random zinc-blende Al0.75In0.25As alloy; DFT (r2SCAN); average Bader charge of Al 2.10 e; average Bader charge of In 0.85 e; average Bader charge of As -1.79 e
Al-substituted m-phase Hf$_{0.5}$Zr$_{0.5}$O$_2$ (P21/c) with an Al cation fraction of 6.25% and a compensating O-vacancy fraction of 1.56%, coherent with the (001) plane of the polar phase at +1% biaxial strain, in its own most stable orientation, one SQS supercell (Hf$_{15}$Zr$_{15}$Al$_2$O$_{63}$); r²SCAN+rVV10; average Bader charge of Al 2.59 e; average Bader charge of Hf 2.72 e; average Bader charge of Zr 2.68 e; average Bader charge of O -1.37 e
Al$_{0.75}$Sc$_{0.25}$N (wurtzite), Zr content 18.8% of cation sites, compensating cation vacancies 6.25% of cation sites, σ = 0, single SQS configuration, Al$_{24}$Sc$_{12}$Zr$_9$N$_{48}$; r²SCAN+rVV10; average Bader charge of Al 2.49 e; average Bader charge of Zr 2.32 e; average Bader charge of Sc 1.89 e; average Bader charge of N -2.15 e
wurtzite AlN alloyed with Sc at 8.33% of the cation sites, σ = 0, single SQS configuration, Al$_{44}$Sc$_4$N$_{48}$; r²SCAN+rVV10; average Bader charge of Al 2.50 e; average Bader charge of Sc 1.89 e; average Bader charge of N -2.45 e
wurtzite Al$_{0.67}$Sc$_{0.33}$N with Ca on 18.8% of the cation sites and compensating vacancies on 6.25% of the N sites, σ = 0, single SQS configuration, Al$_{23}$Sc$_{16}$Ca$_9$N$_{45}$; r²SCAN+rVV10; average Bader charge of Al 2.47 e; average Bader charge of Sc 1.86 e; average Bader charge of Ca 1.42 e; average Bader charge of N -2.21 e
polar orthorhombic (Pca21) HfO2 with Al on 6.25% of the cation sites and compensating vacancies on 1.56% of the O sites, (001) film at +2% biaxial strain, one quasi-random Hf30Al2O63 cell; r²SCAN+rVV10; average Bader charge of Al 2.59 e; average Bader charge of Hf 2.73 e; average Bader charge of O -1.38 e
wurtzite AlN with 12.5% Zn and 12.5% Sn on the cation sublattice, σ = 0, single SQS configuration, Al$_{36}$Zn$_6$Sn$_6$N$_{48}$; r²SCAN+rVV10; average Bader charge of Al 2.50 e; average Bader charge of Sn 2.03 e; average Bader charge of Zn 1.10 e; average Bader charge of N -2.26 e
tetragonal P42/nmc Hf$_{0.75}$Zr$_{0.25}$O$_2$ with Al substituting 12.5% of the cation sites and charge-compensating vacancies on 3.12% of the O sites, σ = 0, single SQS configuration, Hf$_{21}$Zr$_7$Al$_4$O$_{62}$; r²SCAN+rVV10 (remark: the tetragonal cell is distorted, and is tetragonal only on average); average Bader charge of Al 2.59 e; average Bader charge of Hf 2.72 e; average Bader charge of Zr 2.69 e; average Bader charge of O -1.39 e
layered hexagonal (held flat) AlN with Y on 4.17% of the cation sites, stress-free, one quasi-random Al46Y2N48 cell; r²SCAN+rVV10; average Bader charge of Al 2.52 e; average Bader charge of Y 1.95 e; average Bader charge of N -2.50 e
AlN, layered hexagonal, buckling suppressed by constraint, cation-site dopants Ca (12.5%) and Zr (12.5%), σ = 0, single SQS configuration, Al$_{36}$Ca$_6$Zr$_6$N$_{48}$; r²SCAN+rVV10; average Bader charge of Al 2.50 e; average Bader charge of Zr 2.31 e; average Bader charge of Ca 1.40 e; average Bader charge of N -2.34 e
polar orthorhombic (Pca21) ZrO2 with Al on 6.25% of the cation sites, Ce on 3.12% of the cation sites and compensating vacancies on 1.56% of the O sites, stress-free, one quasi-random Zr29Al2CeO63 cell; r²SCAN+rVV10; average Bader charge of Al 2.60 e; average Bader charge of Zr 2.68 e; average Bader charge of Ce 2.37 e; average Bader charge of O -1.36 e
planar-constrained hexagonal h-Al$_{0.67}$Sc$_{0.33}$N with 8.33% of the cations replaced by Ga, in-plane lattice fixed to that of wurtzite (0001) at 0% biaxial strain, one Al$_{28}$Sc$_{16}$Ga$_4$N$_{48}$ special quasirandom structure; r²SCAN+rVV10; average Bader charge of Al 2.52 e; average Bader charge of Sc 1.86 e; average Bader charge of Ga 1.68 e; average Bader charge of N -2.23 e